Formula & Symmetry & System & Theory & Remark & Formation energy E$_{f}$ [eV] \\
\hline
K2MgZnF6 & Fm-3m & neutral Mg-on-K antisite, 30-atom cell, from the pure elements & MACE-MPA-0 (machine-learned potential) & - & 1.1 \\
Sn$_{2}$CuAgNi$_{4}$ & R-3m & neutral vacancy on the Cu sublattice (VCu), 32-atom supercell, elemental reference states & MACE-MPA-0 (machine-learned potential) & - & 0.9 \\
2H-MoSe$_{2}$ & P6$_{3}$/mmc & neutral vacancy on the Mo sublattice (VMo), supercell of 24 atoms, under molybdenum-rich conditions & PBE+D3(BJ) & - & 5.3 \\
Al$_{3}$InAs$_{4}$ & Amm2 & neutral In on the As site (InAs) (next to 4 Al), 32-atom supercell, elemental reference states & PBE & - & 3.0 \\
Al$_{4}$NiRhRu$_{2}$ & R-3m & neutral Al on the Ru site (AlRu), 32-atom supercell, elemental reference states & PET-OMat-S (machine-learned potential) & - & 1.6 \\
Cd$_{2}$SSe & P-4m2 & neutral Se on the Cd site (SeCd), 32-atom supercell, elemental reference states & LDA & doubtful: it includes the strain energy of another functional's geometry & 2.6 \\
AuPd & R-3m & neutral vacancy on the Au sublattice (VAu), supercell of 32 atoms, under palladium-rich conditions & PET-OMAD-S (machine-learned potential) & - & 1.2 \\
MgCaLi$_{4}$Si$_{2}$ & R3m & neutral Ca on the Li site (CaLi) (next to 3 Li and 3 Si), 32-atom supercell, elemental reference states & PBE & doubtful: it includes the strain energy of another functional's geometry & 0.4 \\
W4S5Se3 & Cm & neutral W vacancy (site 1 of 4), 24-atom cell, from the pure elements & optB88-vdW & doubtful: it includes the strain energy of another functional's geometry & 5.1 \\
InGa3S4 & P3m1 & neutral S vacancy (site 4 of 4), 32-atom cell, from the pure elements & r2SCAN+D3(BJ) & - & 3.6 \\
TiAl3 & C2/m & neutral Al vacancy (next to 12 Al), 24-atom cell, Ti-rich & PBE & doubtful: it includes the strain energy of another functional's geometry & 0.6 \\
AlGa$_{2}$NAs$_{2}$ & Pm & neutral Al interstitial ($\mathrm{Al_{i}}$), 24-atom supercell, elemental reference states & PBE & - & 1.4 \\
NbTaC$_{2}$ & P-6m2 & neutral vacancy on the C sublattice (VC) (next to 2 Nb and 3 Ta), 32-atom supercell, elemental reference states & PBEsol & doubtful & 1.7 \\
In2GaAlN4 & I-4 & neutral N interstitial, 32-atom cell, from the pure elements & r2SCAN & doubtful: it includes the strain energy of another functional's geometry & 3.9 \\
NiPt$_{3}$GeSi$_{3}$ & Pm & neutral H interstitial ($\mathrm{H_{i}}$), 32-atom supercell, elemental reference states & vdW-DF-cx & doubtful: it includes the strain energy of another functional's geometry & 1.0 \\
hexagonal-diamond Ge & - & neutral Ge interstitial ($\mathrm{Ge_{i}}$), 48-atom supercell, elemental reference states & PBEsol & - & 2.8 \\
cubic ReO$_{3}$ & - & neutral C interstitial ($\mathrm{C_{i}}$), supercell of 32 atoms, under rhenium-rich conditions & r2SCAN & doubtful: it includes the strain energy of another functional's geometry & 2.9 \\
ZnSiN2 & P3m1 & neutral Si interstitial, 36-atom cell, from the pure elements & SevenNet-l3i5+D3(BJ) (machine-learned potential) & - & 2.7 \\
Ga$_{4}$Te$_{3}$Se & P3m1 & neutral vacancy on the Ga sublattice (VGa) (site 2 of 4), 32-atom supercell, elemental reference states & PBE+D3(BJ) & - & 1.8 \\
zincblende GaP & - & neutral vacancy on the Ga sublattice (VGa), supercell of 32 atoms, under gallium-rich conditions & PBE & - & 4.4 \\
Nb$_{2}$YLaO$_{8}$ & C2 & neutral Y interstitial ($\mathrm{Y_{i}}$), 24-atom supercell, elemental reference states & PBE & doubtful: it includes the strain energy of another functional's geometry & 2.9 \\
SnZrSe$_{4}$ & P-3m1 & neutral vacancy on the Se sublattice (VSe) (site 2 of 4), 36-atom supercell, elemental reference states & LDA & doubtful: it includes the strain energy of another functional's geometry & 2.9 \\
Zr2GeSiO8 & Cmm2 & neutral O vacancy (site 2 of 4), 24-atom cell, from the pure elements & PBE & - & 3.5 \\
Cu3BiSe2O8Cl & Pmmn & neutral Cu vacancy (site 1 of 2), 30-atom cell, from the pure elements & PET-OMat-S+D3(BJ) (machine-learned potential) & - & 1.5 \\